We ran TASK on ordered Ga₀.₇₅Al₀.₂₅Sb₀.₂₅P₀.₇₅ (Pm, #6) and found that its calculated Eg is 1.01 eV.
When perfluoroethylene (C₂F₄) (P2₁/c, #14) (pressure: 2 GPa) is calculated with HSE06+D3, the calculated Eg is 6.74 eV.
When Bi₂ScAlO₆ (R3̄, #148) is calculated with r2SCAN, the electron band mass is 0.51 mₑ.
We ran optB88-vdW on mercury(II) selenide (HgSe) (C2/m, #12) and found that its DOS within ~0.4 eV of EF is 0.286 states/eV per atom and its highest Gamma-point phonon wavenumber of the calculated cell is 172.2 cm-1.